Simulation summary

When a surface O atom (bonded to H and Si; accepting an H bond from O, donating an H bond to O; 0.3 Å below the surface's top heavy atom; one of 14 alike) of α-quartz SiO₂(0001) with a geminal silanol density of 9.7 nm⁻² is calculated with PBEsol ΔSCF on r2SCAN+rVV10 geometries (remark: its lab check passed, but had no case like this), the O 1s CEBE (vs. vacuum, calibrated to one measured line) is 538.28 eV and the O 1s chemical shift referenced to the substrate's own O 1s line is 0.30 eV.